We ran DD-PBE0 on HSE06 geometries on substitutional Cu (Cu_Ge) in α-Ge (at the measured lattice, charge 0, spin 1/2, about Cs symmetry, nucleus: Ge with 1 Cu at 2.30 Å and 3 Ge at 2.45 Å, 2.3 Å from the atom with the most spin) (remark: probably depends on the cell's size; sensitive to the k-mesh; rough, as it's sensitive to the k-mesh; the isotropic part lacks core polarization) and found that its isotropic ⁷³Ge hyperfine coupling a is 3.54 MHz and its axial ⁷³Ge hyperfine coupling b (A∥ = a + 2b) is 0.19 MHz. When Cr substituting for Ge (Cr_Ge) in tetragonal GeO₂ (charge +1, spin 1/2, about D2h symmetry, nucleus: Ge with 6 O at 1.87 to 1.96 Å, 3.46 Å from the atom with the most spin, mean of 4 alike) is calculated with HSE06 (remark: the isotropic part lacks core polarization), the isotropic ⁷³Ge hyperfine coupling a is -3.14 MHz and the axial ⁷³Ge hyperfine coupling b (A∥ = a + 2b) is -0.25 MHz.